Simulation summary

Within HSE06 on r2SCAN geometries, an In atom (with a share of the trapped electrons; neighbours O at 2.14, 2.19 and 2.25 Å; nearest metal In at 2.97 Å; 1.51 Å from the defect) at an O vacancy (charge 0; the missing O was bonded to 3 In and 1 Ga; nearest metals In at 1.5 Å, In at 2.1 Å, Ga at 2.5 Å, In at 2.8 Å and Ga at 3.5 Å) in am-InGaZnO₄ (remark: such values missed their lab check, which had only other elements; a learned potential made the glass) is found to have a quadrupole coupling C_Q of ¹¹⁵In of -318 MHz and a field-gradient asymmetry η of 0.49.